Compound & Space group & System & Functional & Remark & Result \\
\hline
indium nitride & P6_3mc & WZ, [10-10] tension, other σ_ij = 0 & r2SCAN meta-GGA & - & true stress σ at a tensile strain of 1% 1.61 GPa; true stress σ at a tensile strain of 2.5% 4.05 GPa; true stress σ at a tensile strain of 5% 8.19 GPa; true stress σ at a tensile strain of 7.5% 12.2 GPa; true stress σ at a tensile strain of 10% 16.0 GPa; true stress σ at a tensile strain of 12.5% 19.5 GPa \\
tungsten & Im-3m & ordered Li-for-W substitution (1 per 16 W sites), W15Li cell in Pm-3m, no net charge, uniaxial-stress tension in [100], other stress components zero & r2SCAN meta-GGA & - & true stress σ at a tensile strain of 1% 3.68 GPa; true stress σ at a tensile strain of 2.5% 8.74 GPa; true stress σ at a tensile strain of 5% 16.1 GPa; true stress σ at a tensile strain of 7.5% 21.7 GPa; true stress σ at a tensile strain of 10% 25.2 GPa; true stress σ at a tensile strain of 12.5% 27.2 GPa \\
strontium fluoride & Fm-3m & CaF2 prototype, tensile axis ∥ [110], all other σ_ij = 0 & r2SCAN meta-GGA & - & true stress σ at a tensile strain of 1% 0.89 GPa; true stress σ at a tensile strain of 2.5% 2.18 GPa; true stress σ at a tensile strain of 5% 4.22 GPa; true stress σ at a tensile strain of 7.5% 6.03 GPa; true stress σ at a tensile strain of 10% 7.61 GPa; true stress σ at a tensile strain of 12.5% 8.91 GPa \\
germanium telluride & R3m & polar rhombohedral structure, in uniaxial strain normal to (10-10), lateral lattice held & RPBE & - & true stress σ at a tensile strain of 1.2% 0.76 GPa; true stress σ at a tensile strain of 2.1% 1.28 GPa; true stress σ at a tensile strain of 2.6% 1.47 GPa; true stress σ at a tensile strain of 3% 1.63 GPa; true stress σ at a tensile strain of 3.4% 1.65 GPa \\
WC & P-6m2 & WC-type structure, under a constant hydrostatic pressure of 4 GPa, in tension along [2-1-10], other stresses relaxed, stress and strain counted from the hydrostatic state & DFT (PBEsol) & - & true stress σ at a tensile strain of 15% 59.9 GPa; true stress σ at a tensile strain of 17.5% 64.2 GPa; true stress σ at a tensile strain of 20% 67.0 GPa; true stress σ at a tensile strain of 22.5% 67.9 GPa; true stress σ at a tensile strain of 23.8% 67.8 GPa; true stress σ at a tensile strain of 25% 67.1 GPa \\
boron nitride & P6_3mc & WZ, [10-10] tension, other σ_ij = 0 & DFT (PBEsol) & - & true stress σ at a tensile strain of 12.8% 71.9 GPa; true stress σ at a tensile strain of 13.1% 71.7 GPa; true stress σ at a tensile strain of 13.8% 69.6 GPa \\
ZnS & F-43m & in tension along [110], other stresses relaxed & r2SCAN meta-GGA & - & true stress σ at a tensile strain of 15% 10.2 GPa; true stress σ at a tensile strain of 17.5% 10.9 GPa; true stress σ at a tensile strain of 20% 11.5 GPa; true stress σ at a tensile strain of 22.5% 11.7 GPa; true stress σ at a tensile strain of 25% 11.8 GPa; true stress σ at a tensile strain of 27.5% 11.9 GPa \\
equiatomic iron-cobalt & Pm-3m & tensile loading in the [110] direction, uniaxial stress state & RPBE & past the first instability in PBEsol & true stress σ at a tensile strain of 15% 27.3 GPa; true stress σ at a tensile strain of 17.5% 29.3 GPa; true stress σ at a tensile strain of 20% 30.6 GPa; true stress σ at a tensile strain of 22.5% 31.7 GPa; true stress σ at a tensile strain of 25% 32.3 GPa; true stress σ at a tensile strain of 27.5% 32.4 GPa \\
TiO2 & I41/amd & anatase structure, in tension along [001], other stresses relaxed & RPBE & - & true stress σ at a tensile strain of 1% 1.00 GPa; true stress σ at a tensile strain of 2.5% 2.44 GPa; true stress σ at a tensile strain of 5% 4.75 GPa; true stress σ at a tensile strain of 7.5% 6.95 GPa; true stress σ at a tensile strain of 10% 8.96 GPa; true stress σ at a tensile strain of 12.5% 10.8 GPa \\
ruthenium & P6_3/mmc & ordered W-for-Ru substitution (1 per 16 Ru sites), P-6m2 Ru15W cell, zero net charge, [0001] tensile loading, transverse and shear stresses relaxed & DFT (PBEsol) & - & true stress σ at a tensile strain of 1% 5.91 GPa; true stress σ at a tensile strain of 2.5% 14.2 GPa; true stress σ at a tensile strain of 5% 26.5 GPa; true stress σ at a tensile strain of 7.5% 36.8 GPa; true stress σ at a tensile strain of 10% 44.8 GPa; true stress σ at a tensile strain of 11.2% 47.4 GPa \\
disilicon dinitride oxide & Cmc2_1 & sinoite structure, axes c < b < a, uniaxial tension along [001], other stresses relaxed & r2SCAN meta-GGA & - & true stress σ at a tensile strain of 1% 3.33 GPa; true stress σ at a tensile strain of 2.5% 8.29 GPa; true stress σ at a tensile strain of 5% 16.4 GPa; true stress σ at a tensile strain of 7.5% 24.2 GPa; true stress σ at a tensile strain of 10% 31.5 GPa; true stress σ at a tensile strain of 12.5% 38.0 GPa \\
silica & P4_2/mnm & rutile-type, pulled along [001] with all other stress components at zero & DFT (PBEsol) & - & true stress σ at a tensile strain of 15% 54.5 GPa \\
titanium nitride & Fm-3m & ordered Ir-for-Ti substitution (1 per 8 Ti sites), neutral Ti7IrN8 cell of symmetry Fm-3m, in tension along [100], other stresses relaxed & r2SCAN meta-GGA & - & true stress σ at a tensile strain of 12.5% 16.8 GPa; true stress σ at a tensile strain of 15% 20.2 GPa; true stress σ at a tensile strain of 17.5% 22.8 GPa; true stress σ at a tensile strain of 20% 24.3 GPa; true stress σ at a tensile strain of 22.5% 24.8 GPa; true stress σ at a tensile strain of 25% 24.7 GPa \\
indium arsenide & F-43m & constant hydrostatic P = −2 GPa, tension ∥ [111], other σ_ij relaxed, σ and ε referenced to the state under P alone & r2SCAN meta-GGA & - & true stress σ at a tensile strain of 14.1% 8.03 GPa; true stress σ at a tensile strain of 15% 8.03 GPa; true stress σ at a tensile strain of 16.2% 7.73 GPa; true stress σ at a tensile strain of 17.5% 7.30 GPa \\
pentamolybdenum trisilicide & I4/mcm & W5Si3 prototype, [001] tensile loading, all other stresses zero & r2SCAN meta-GGA & past the first instability in r2SCAN & true stress σ at a tensile strain of 40% 29.5 GPa; true stress σ at a tensile strain of 42.5% 29.3 GPa; true stress σ at a tensile strain of 45% 28.8 GPa \\
zirconium nitride & Fm-3m & constant hydrostatic P = −2 GPa, tension ∥ [111], other σ_ij relaxed, σ and ε referenced to the state under P alone & RPBE & - & true stress σ at a tensile strain of 15% 41.9 GPa; true stress σ at a tensile strain of 17.5% 48.0 GPa \\
gallium nitride & F-43m & tensile loading in the [110] direction, uniaxial stress state & RPBE & - & true stress σ at a tensile strain of 15% 25.1 GPa; true stress σ at a tensile strain of 17.5% 26.9 GPa; true stress σ at a tensile strain of 20% 28.1 GPa; true stress σ at a tensile strain of 22.5% 28.8 GPa; true stress σ at a tensile strain of 25% 29.2 GPa; true stress σ at a tensile strain of 27.5% 29.2 GPa \\
silicon carbide & F-43m & strained along the (100) plane normal, no lateral cell relaxation & DFT (PBEsol) & - & true stress σ at a tensile strain of 18% 60.3 GPa; true stress σ at a tensile strain of 21% 67.9 GPa; true stress σ at a tensile strain of 24% 74.7 GPa; true stress σ at a tensile strain of 27% 80.6 GPa; true stress σ at a tensile strain of 30% 85.4 GPa \\
molybdenum & Im-3m & ordered Be-for-Mo substitution (1 per 16 Mo sites), Mo15Be cell in Pm-3m, no net charge, uniaxial-stress tension in [100], other stress components zero & r2SCAN meta-GGA & - & true stress σ at a tensile strain of 1% 3.52 GPa; true stress σ at a tensile strain of 2.5% 8.39 GPa; true stress σ at a tensile strain of 5% 15.3 GPa; true stress σ at a tensile strain of 7.5% 20.8 GPa; true stress σ at a tensile strain of 10% 24.9 GPa; true stress σ at a tensile strain of 12.5% 26.6 GPa \\
AlN & F-43m & in tension along [111], other stresses relaxed & RPBE & - & true stress σ at a tensile strain of 1% 3.96 GPa; true stress σ at a tensile strain of 2.5% 9.72 GPa; true stress σ at a tensile strain of 5% 18.6 GPa; true stress σ at a tensile strain of 7.5% 26.3 GPa; true stress σ at a tensile strain of 10% 32.2 GPa; true stress σ at a tensile strain of 12.5% 35.7 GPa \\
CoAl & Pm-3m & in tension along [221], other stresses relaxed & RPBE & - & true stress σ at a tensile strain of 1% 2.90 GPa; true stress σ at a tensile strain of 2.5% 6.93 GPa; true stress σ at a tensile strain of 5% 12.6 GPa; true stress σ at a tensile strain of 7.5% 17.2 GPa; true stress σ at a tensile strain of 10% 20.7 GPa; true stress σ at a tensile strain of 12.5% 23.2 GPa \\
TaSi2 & P6222 & C40 structure, in tension along [10-10], other stresses relaxed & DFT (PBEsol) & - & true stress σ at a tensile strain of 1% 3.37 GPa; true stress σ at a tensile strain of 2.5% 7.91 GPa; true stress σ at a tensile strain of 5% 14.1 GPa; true stress σ at a tensile strain of 7.5% 19.0 GPa; true stress σ at a tensile strain of 10% 22.4 GPa; true stress σ at a tensile strain of 12.5% 24.7 GPa \\
GaSb & F-43m & in tension along [210], other stresses relaxed & r2SCAN meta-GGA & - & true stress σ at a tensile strain of 1% 0.79 GPa; true stress σ at a tensile strain of 2.5% 1.90 GPa; true stress σ at a tensile strain of 5% 3.66 GPa; true stress σ at a tensile strain of 7.5% 5.27 GPa; true stress σ at a tensile strain of 10% 6.69 GPa; true stress σ at a tensile strain of 12.5% 7.87 GPa \\
tin dioxide & P4_2/mnm & rutile-type, pulled along [001] with all other stress components at zero & DFT (PBEsol) & past the first instability in r2SCAN & true stress σ at a tensile strain of 22.5% 32.4 GPa; true stress σ at a tensile strain of 25% 33.1 GPa; true stress σ at a tensile strain of 27.5% 33.4 GPa; true stress σ at a tensile strain of 30% 33.4 GPa; true stress σ at a tensile strain of 32.5% 33.3 GPa; true stress σ at a tensile strain of 35% 32.8 GPa \\
potassium tantalate & Pm-3m & cubic perovskite structure, stretched along [111] with the remaining stresses relaxed to zero & RPBE & past the first instability in r2SCAN & true stress σ at a tensile strain of 15% 32.4 GPa; true stress σ at a tensile strain of 17.5% 36.9 GPa; true stress σ at a tensile strain of 20% 41.1 GPa; true stress σ at a tensile strain of 22.5% 45.0 GPa; true stress σ at a tensile strain of 25% 48.6 GPa; true stress σ at a tensile strain of 27.5% 51.8 GPa \\
niobium disilicide & P6_222 & C40 structure, uniaxial tension along [0001], all other stress components relaxed & r2SCAN meta-GGA & - & true stress σ at a tensile strain of 1% 4.14 GPa; true stress σ at a tensile strain of 2.5% 9.69 GPa; true stress σ at a tensile strain of 5% 17.4 GPa; true stress σ at a tensile strain of 7.5% 23.2 GPa; true stress σ at a tensile strain of 10% 27.9 GPa; true stress σ at a tensile strain of 12.5% 31.8 GPa \\
molybdenum phosphide & P-6m2 & WC prototype, [0001] tensile loading, all other stresses zero & DFT (PBEsol) & - & true stress σ at a tensile strain of 1% 4.00 GPa; true stress σ at a tensile strain of 2.5% 9.74 GPa; true stress σ at a tensile strain of 5% 18.3 GPa; true stress σ at a tensile strain of 7.5% 24.3 GPa; true stress σ at a tensile strain of 10% 27.0 GPa; true stress σ at a tensile strain of 12.5% 29.2 GPa \\
cadmium telluride & F-43m & tensile loading in the [221] direction, uniaxial stress state & RPBE & - & true stress σ at a tensile strain of 15% 4.09 GPa; true stress σ at a tensile strain of 16.2% 4.06 GPa; true stress σ at a tensile strain of 17.5% 3.77 GPa \\
platinum dialuminide & Fm-3m & fluorite lattice, [111] tensile loading under constant 8 GPa hydrostatic confinement, all other strains free to relax, stress and strain as increments from the hydrostatic preload & r2SCAN meta-GGA & past the first instability in r2SCAN & true stress σ at a tensile strain of 10% 11.4 GPa; true stress σ at a tensile strain of 12.5% 13.1 GPa; true stress σ at a tensile strain of 15% 15.1 GPa; true stress σ at a tensile strain of 17.5% 16.9 GPa; true stress σ at a tensile strain of 18.8% 17.4 GPa; true stress σ at a tensile strain of 20% 17.8 GPa \\
magnesium aluminate & Fd-3m & spinel, [110] tension, all other stress components relaxed & r2SCAN meta-GGA & past the first instability in r2SCAN & true stress σ at a tensile strain of 17.5% 25.9 GPa; true stress σ at a tensile strain of 20% 27.9 GPa; true stress σ at a tensile strain of 22.5% 29.4 GPa; true stress σ at a tensile strain of 25% 30.8 GPa; true stress σ at a tensile strain of 27.5% 32.0 GPa; true stress σ at a tensile strain of 30% 32.5 GPa \\
copper & Fm-3m & ordered Bi-for-Cu substitution (1 per 16 Cu sites), Cu15Bi, no net charge, symmetry Im-3m, stretched along [110], other stresses zero & RPBE & - & true stress σ at a tensile strain of 1% 0.82 GPa; true stress σ at a tensile strain of 2.5% 1.79 GPa; true stress σ at a tensile strain of 5% 2.72 GPa; true stress σ at a tensile strain of 6.2% 2.90 GPa; true stress σ at a tensile strain of 7.5% 2.93 GPa; true stress σ at a tensile strain of 8.1% 2.90 GPa \\
rhenium & P6_3/mmc & tensile loading in the [10-10] direction, uniaxial stress state & RPBE & in r2SCAN the structure is unstable, or nearly so, even before it's strained & true stress σ at a tensile strain of 1% 4.33 GPa; true stress σ at a tensile strain of 2.5% 10.3 GPa; true stress σ at a tensile strain of 5% 18.6 GPa; true stress σ at a tensile strain of 7.5% 24.9 GPa; true stress σ at a tensile strain of 10% 29.9 GPa; true stress σ at a tensile strain of 12.5% 34.4 GPa \\